Calculations on an O atom (bonded to 2 In and 1 Ga; 2.58 Å from the defect) at interstitial H (charge -1; as a hydroxyl; nearest metals Ga at 2.3 Å, In at 2.6 Å, Zn at 3.0 Å, Ga at 3.1 Å and In at 3.1 Å) in InGaZnO4 in a low-density amorphous state at 4.75 g/cm³ with DFT-r2SCAN (remark: not checked against measurements; a learned potential made the glass; metals trap two of the electrons, and in HSE06 such forms are almost never as stable as charge +1; without the cell's charged background, about 0.2 eV higher per unit of positive charge; with the core hole its sign may differ) yield an initial-state O 1s binding-energy shift (relative to its element's mean in the defect-free film) of -0.42 eV and an initial-state O 1s binding-energy shift (relative to the same atom without the defect) of -0.48 eV.